First-principles data

formula  case  theory  remark  absolute IR intensity A per cell (E-field perpendicular to the surface) [km/mol]
hydroxylated (101) face of α-cristobalite SiO2 with 4.9 OH nm⁻² present as single silanols  band of the scissor of CH2 bonded to C and Mo (one mode per cell) at the reacting site after the step O-MoCl4* + AlEt3 → O-MoEtCl3* + AlEt2Cl (earlier: MoCl5 binds at O-H and loses Cl as HCl), A_cell = 1.6 nm²  DFT (PBEsol)  not checked against measurements; another conformer than in r2SCAN+rVV10; the product may have lower forms  4.6